{"compound": "orthorhombic Nb1 Pd2", "space_group": "Immm, No. 71", "system": "at 9 GPa", "method": "HSE12s", "average DOS within approximately ±0.2 eV of the Fermi level [states/eV per atom]": 0.468, "avg. Fermi velocity v_F [10⁵ m/s]": 6.956}
{"compound": "hexagonal Co1 Ge2 Ni2 Pd1", "space_group": "P-6m2, No. 187", "method": "HSE", "average DOS within approximately ±0.2 eV of the Fermi level [states/eV per atom]": 0.435}
{"compound": "Ni3Cd4", "space_group": "R-3m", "method": "r²SCAN", "average DOS within approximately ±0.2 eV of the Fermi level [states/eV per atom]": 0.503}
{"compound": "monoclinic Au2 Ca2 Ga1 Sn3", "space_group": "Cm, No. 8", "system": "at 0.5 GPa", "method": "HSE12s", "average DOS within approximately ±0.2 eV of the Fermi level [states/eV per atom]": 0.295}
{"compound": "cubic Cl3 Mo1", "space_group": "Pm-3m, No. 221", "method": "GGA-PBEsol", "average DOS within approximately ±0.2 eV of the Fermi level [states/eV per atom]": 1.094, "avg. Fermi velocity v_F [10⁵ m/s]": 4.172}
{"compound": "TaB", "space_group": "Fm-3m", "method": "r²SCAN", "average DOS within approximately ±0.2 eV of the Fermi level [states/eV per atom]": 0.171, "avg. Fermi velocity v_F [10⁵ m/s]": 6.376, "Voigt–Reuss–Hill shear modulus [GPa]": 169.0, "modulus of elasticity (Hill average) [GPa]": 417.8, "C11 [GPa]": 586.1, "C12 [GPa]": 102.3}
{"compound": "rhombohedral Al2 Ca1", "space_group": "R-3m, No. 166", "method": "HSE", "average DOS within approximately ±0.2 eV of the Fermi level [states/eV per atom]": 0.277, "avg. Fermi velocity v_F [10⁵ m/s]": 9.902}
{"compound": "Co4IrRhSi2", "space_group": "P-4m2", "method": "r²SCAN", "remark": "doubtful: it relaxed to a cell whose proportions differ from the given one's by over 8%", "average DOS within approximately ±0.2 eV of the Fermi level [states/eV per atom]": 0.564, "electron spin polarization in an energy window around E_F [%]": -29.61, "maximum local spin moment [Bohr magnetons]": 1.735}